1. Ba3Nb8O13 (I4/mmm), compare: mixture: DFT (LDA) theoretical band gap in LDA 0.00 eV